DFT results

Crystal  System  Theory  Remark  Result
reaction Mo(PhEt)2* → Mo(cyclo[C(CHCH3)CHCHCHCHCH])(PhEt)* + H* on Mo(321) precovered with 7.8 O per nm²  1.67 nm² cell, PhEt: ethylbenzene  harmonic transition-state theory on optB88-vdW//rev-vdW-DF2  the same calculation in rev-vdW-DF2 missed its lab check on clean surfaces' barriers; may be too fast, as any rise to the separated fragments isn't counted  log10 of the reactive sticking coefficient at 300 °C, neglecting site blocking by the layer 0.0
a-Si2N2O slab carrying 1.7 NH2, 3.4 OH and 3.4 NH per nm² of surface  etch step (*O)2Si(OH)2 + H2O(g) → (*O)Si(OH)3 + *OH (H2O breaking the Si-O back bond; once the site has reacted with 1 H2O), at the Si that starts bonded to O at 1.60, O at 1.63, O at 1.63 and O at 1.63 Å, whose 1.60 Å bond breaks, 1.18 nm² cell  r2SCAN+rVV10  one patch of a glass that a learned potential made; one site of one small amorphous model; the surface is metastable, as it has a lower form  Si-O distance at the transition state (a bond that the reaction forms) 1.86 Å; O-H distance at the transition state (a bond that the reaction forms) 1.15 Å; scissile O–H bond length in the transition structure 1.25 Å; scissile Si–O bond length in the transition structure 1.88 Å; lower bound on the imaginary frequency of the transition state 668 cm^-1